| compound | space group | method | result |
|---|---|---|---|
| CaTe2F10 | C2/c | r²SCAN+rVV10 | hole effective mass at 26° from [101] 3.6 mₑ; hole effective mass along the b axis 5.3 mₑ; hole effective mass at 6° from [10−1] 9.6 mₑ |
| AcZn$_2$PN$_4$ | #121 | r2SCAN meta-GGA | electric field gradient (EFG) V$_{zz}$ at zinc nuclei 8.13 ×10²¹ V/m²; (V$_{xx}$ − V$_{yy}$)/V$_{zz}$ at the Zn site 0.00; magnitude of C$_Q$(Zn) 24.0 MHz; highest Zn NQR frequency 7.19 MHz; electric field gradient (EFG) V$_{zz}$ at actinium nuclei 14.2 ×10²¹ V/m²; (V$_{xx}$ − V$_{yy}$)/V$_{zz}$ at the Ac site 0.00 |
| NaYbSiO$_4$ | #62 | HSE06 hybrid DFT | calculated minimum vertical gap between the valence and conduction bands 4.88 eV |
| Zr$_2$Ir$_2$In | #127 | r2SCAN meta-GGA | reflectivity (450 nm) 47 %; reflectivity (550 nm) 52 %; reflectivity (633 nm) 52 %; reflectivity (650 nm) 52 % |
| RbTh$_2$Se$_6$ | #71 | r²SCAN+rVV10 | DOS(E$_F$) 0.080 per eV per atom |
| Fr$_2$KMo$_3$F$_{12}$ | #166 | r²SCAN+U | NN Mo–F separation 2.03 Å; NN K–F separation 2.69 Å; NN Fr–F separation 3.02 Å |
| Sr$_2$MgCu$_4$Si$_3$ | #115 | r2SCAN meta-GGA | Sr 4d contribution to N(E$_F$) in states per eV per Sr atom 0.46; Cu 3d contribution to N(E$_F$) in states per eV per Cu atom 0.11; Si 3p contribution to N(E$_F$) in states per eV per Si atom 0.48 |
| La$_5$YAl$_6$ | #71 | r2SCAN meta-GGA | number of electrons in occupied 5d states per La atom 2.3; La 5d-band center vs. E$_F$ (occupied states) -1.91 eV; number of electrons in occupied 4f states per La atom 0.2; La 4f-band center vs. E$_F$ (occupied states) -1.03 eV; number of electrons in occupied 4d states per Y atom 2.1; Y 4d-band center vs. E$_F$ (occupied states) -1.95 eV |
| Ba$_3$Pt$_4$In$_4$ | #71 | r2SCAN meta-GGA | Bader partial charge averaged over Ba sites 1.26 e; Bader partial charge averaged over Pt sites -1.31 e; Bader partial charge averaged over In sites 0.37 e |
| Ba$_3$Pd$_9$Sn$_2$ | #71 | r2SCAN meta-GGA | imaginary dielectric function ε$_2$ (interband only) at 0.5 eV 54; imaginary dielectric function ε$_2$ (interband only) at 0.75 eV 44; imaginary dielectric function ε$_2$ (interband only) at 1 eV 24; imaginary dielectric function ε$_2$ (interband only) at 1.25 eV 22; imaginary dielectric function ε$_2$ (interband only) at 1.5 eV 20; imaginary dielectric function ε$_2$ (interband only) at 2 eV 14 |
| Na$_2$CuSi$_4$O$_{10}$ | #2 | r²SCAN+U | Weiss temperature -0.99 K |
| BiInF$_4$ | #141 | r²SCAN shifted to the HSE06 gap | direct-transition absorption onset at α = 1 × 10⁴ cm⁻¹ 3.14 eV; calculated onset–gap separation (E$_{onset}$ − E$_{gap}$) 0.16 eV; direct-transition absorption onset at α = 10 × 10⁴ cm⁻¹ 3.74 eV; 589 nm absorption coefficient due to k-conserving transitions 0.00 per μm; ideal solar cell efficiency η (thickness L = 0.5 μm, direct absorption) 3.0 % |